Within DFT (PBEsol), a neutral V vacancy in V2MoCr (P4/mmm) (32-atom cell, from the pure elements) is found to have a formation energy of 3.69 eV.
Within HSE06 hybrid DFT, the cubic Ir2FeMg(110) surface (Fm-3m) (6.4 Å thick film) is found to have a calculated band gap of 0.00 eV.